DFT results

We ran DFT (LDA) on B2 RhAl (space group Pm-3m) (+2% biaxial strain in the (111) plane, other dimensions held) (remark: without LO-TO splitting) and found that its maximum zone-center phonon frequency (no LO-TO splitting) is 288 cm⁻¹.
When Ag3NbS2Te2 (space group Cmm2) is calculated with DFT-r2SCAN, the hole effective mass m$_{h}$* harmonically averaged over directions is 0.530 m₀ and the highest Gamma-point phonon wavenumber of the calculated cell is 393.5 cm⁻¹.
When BaRaPd2O6 (space group P3m1) is calculated with r2SCAN+D3(BJ), the ε$_{s}$ is 15.3.
We ran PET-OMat-S (machine-learned potential) on Ta$_{5}$NbSi$_{4}$ (space group P4/m) and found that its formation enthalpy is -0.58 eV/atom.